[HLE16] strontium bismuth oxide (SrBi₂O₄) [C2/m], Y-for-Sr substitution, 1 in 4: theoretical widest gap in the density of states around EF = 2.944 eV, theoretical ε(lowest unoccupied) − ε(highest occupied) = 0.000 eV
[DFT-HSE06] Nb₂Ni intermetallic [I4/mcm], (100) slab, 9.2 Å film: theoretical band gap = 0.00 eV
[DFT-HSE06] Li2BaCaP2 [P-3m1], Rb substituting for Ba, 1 in 4: theoretical widest gap in the density of states around EF = 1.447 eV, theoretical ε(lowest unoccupied) − ε(highest occupied) = 0.000 eV
[LAK] niobium molybdenum tungsten selenide (Nb₂MoWSe₈) [Pm] (remark: doubtful: it includes the strain energy of another functional's geometry): enthalpy of mixing ΔH_mix from the R3m end members NbMoSe₄ and NbWSe₄ = -2.092 meV atom⁻¹